(112̄0) ZnKP surface (P6̄m2, no. 187), 8.1 Å thick film / r²SCAN / VBM depth below vacuum 3.62 eV
Ru2Cl5Br (Amm2), S substituting for Cl (site 1 of 3), 1 in 20 / BEEF-vdW / DOS near E_F (about ±0.4 eV) 0.739 states/eV per atom
BaCuAg2In (I4mm) / r²SCAN / ρ_calc 7.247 g/cm³ / avg. NN distance r_NN 2.812 angstrom / unit-cell edge length a 4.951 angstrom / length of lattice vector c 9.935 angstrom / average distance between Ag and its 4 nearest neighbours 2.742 angstrom / average distance between Cu and its 4 nearest neighbours 2.659 angstrom
MnCrVSi (F4̄3m, no. 216) / DFT-LDA / DOS near E_F (about ±0.2 eV) 1.000 states/eV per atom / average v_F 2.223 10⁵ m/s / spin polarization around the Fermi energy -30.97 % / largest atomic spin magnetic moment 1.013 μ_B
ScY₁₂La₃ (P4/mmm, no. 123), neutral Sc on the La site (site 2 of 2), 32-atom supercell, elemental reference states / HSE (remark: doubtful: it includes the strain energy of another functional's geometry) / defect formation energy 0.09 eV
CuLi₄NBr₂ (Immm, no. 71) / r²SCAN / average volume per atom 17.2 A^3/atom
NiRh₂Ge (Fm3̄m, no. 225) / r2SCAN+rVV10 / DOS near E_F (about ±0.4 eV) 0.876 states/eV per atom / spin polarization around the Fermi energy -65.68 % / largest atomic spin magnetic moment 0.824 μ_B
VNiNa₂F₇ (Imma, no. 74), neutral vanadium on the Ni site, 44-atom simulation cell / HISS (remark: not the ground state) / computed largest eigenvalue gap in the neighborhood of the Fermi level 2.654 eV / computed energy gap between occupied and unoccupied states 2.473 eV / total magnetization of the cell 17 μ_B / largest atomic spin magnetic moment 2.411 μ_B
(112̄0) Rh₂SrO₆ surface (P3̄1m, no. 162), 10.4 Å thick film / r²SCAN / avg. NN distance r_NN 1.944 angstrom / height difference between the highest and lowest nuclei in the film 9.518 angstrom / shortest interatomic distance 1.748 angstrom
(101̄0) Cu₂CaGe surface (P6₃/mmc, no. 194), 3.6 Å thick film / HSEsol / computed E_gap 0.00 eV
(1 1 0) NbTi surface (P4/mmm, no. 123), 14.5 Å thick film / r2SCAN+SOC / work function φ 4.65 eV
Ni₅Mg, (010) surface slab, with a thickness of about 11 Å / GGA-PBEsol / net magnetic moment μ 0.40 μB per atom
RbMnBr3 (P63/mmc) / SOGGA (remark: not the ground state) / computed E_gap 0.71 eV
Ag₂Au₂Ti₅Zr₃ (Imm2, no. 44) / TM (remark: doubtful: it includes the strain energy of another functional's geometry) / formation energy from the elements -0.18 eV atom⁻¹
HfSrP₂ (R3m, no. 160) / GGA-PBEsol (remark: without LO-TO splitting) / highest Γ-point phonon frequency 329 cm-1
BaTa2O6 (P-31m), (11-20) surface, 10.7 Å film / AM05 / computed smallest valence-to-conduction band gap at the same k-point 4.004 eV; vs measured: bulk BaTa2O6 (tetragonal, P4/mbm): band gap = 3.8 eV